zinc oxide, V_Zn-Ag_Zn, charge -2, spin 1/2, about Cs symmetry, nucleus: Ag with 4 O at 1.97 to 2.39 Å, part of the defect and with the most spin; r²SCAN on HSE06 geometries (remark: transition-metal guests' couplings missed their lab check; the orbital term is left out, and may be large); Fermi contact term a for ¹⁰⁷Ag: -151 MHz; axial component b of the ¹⁰⁷Ag hyperfine tensor (A∥ = A_iso + 2b): -26.8 MHz